DFT results

PET-OMAD-S (machine-learned potential) predicts that trigonal Al5GaN4As2 (P3m1, no. 156) has a shear modulus (VRH average) of 49.08 GPa, an isotropic Young's modulus in the Voigt–Reuss–Hill (VRH) scheme of 129.9 GPa, a C11 of 172.6 GPa, a C12 of 93.30 GPa, a C13 of 83.10 GPa and a C33 of 247.2 GPa.
DFT (PBEsol) predicts that In2SbAs (P-4m2) has a shear modulus (VRH average) of 22.60 GPa, an isotropic Young's modulus in the Voigt–Reuss–Hill (VRH) scheme of 58.64 GPa, a C11 of 83.02 GPa, a C12 of 23.78 GPa, a C13 of 38.07 GPa and a C33 of 67.78 GPa.
MACE-MPA-0 (machine-learned potential) gives cubic HgMg2Li (Fm-3m, no. 225) a shear modulus (VRH average) of 18.51 GPa, an isotropic Young's modulus in the Voigt–Reuss–Hill (VRH) scheme of 47.98 GPa, a C11 of 46.65 GPa, a C12 of 35.59 GPa, a C44 of 38.99 GPa and a polycrystalline Poisson's ratio ν (Hill average) of 0.296.
DFT (PBE) gives tetragonal In4SbAs2P (P-42m, no. 111) (remark: doubtful) a shear modulus (VRH average) of 21.76 GPa, an isotropic Young's modulus in the Voigt–Reuss–Hill (VRH) scheme of 56.58 GPa, a C11 of 68.39 GPa, a C12 of 36.23 GPa, a C13 of 36.93 GPa and a C33 of 67.14 GPa.
PET-OMat-S (machine-learned potential) predicts that CuAu-I ordered InGaAs2 (P-4m2) has a shear modulus (VRH average) of 29.17 GPa, an isotropic Young's modulus in the Voigt–Reuss–Hill (VRH) scheme of 73.66 GPa, a C11 of 96.50 GPa, a C12 of 20.09 GPa, a C13 of 38.08 GPa and a C33 of 79.77 GPa.
PET-OMat-S (machine-learned potential) predicts that rhombohedral AuNiMn2As2 (R3m, no. 160) has a shear modulus (VRH average) of 20.49 GPa, an isotropic Young's modulus in the Voigt–Reuss–Hill (VRH) scheme of 57.34 GPa, a C11 of 122.8 GPa, a C12 of 73.86 GPa, a C13 of 82.68 GPa and a C33 of 131.8 GPa.
DFT (PBEsol) predicts that half-Heusler BiNiGd has a shear modulus (VRH average) of 52.07 GPa, an isotropic Young's modulus in the Voigt–Reuss–Hill (VRH) scheme of 130.5 GPa, a C11 of 183.3 GPa, a C12 of 40.58 GPa, a C44 of 42.07 GPa and a largest atomic spin magnetic moment of 6.806 μ_B.
DFT (PBE) gives orthorhombic plumbous sulfate (Pmn21, no. 31) a shear modulus (VRH average) of 16.88 GPa, an isotropic Young's modulus in the Voigt–Reuss–Hill (VRH) scheme of 42.90 GPa, a polycrystalline Poisson's ratio ν (Hill average) of 0.270, a polycrystalline longitudinal sound velocity of 3.180 km s⁻¹ and a transverse elastic wave velocity in the polycrystal of 1.784 km s⁻¹.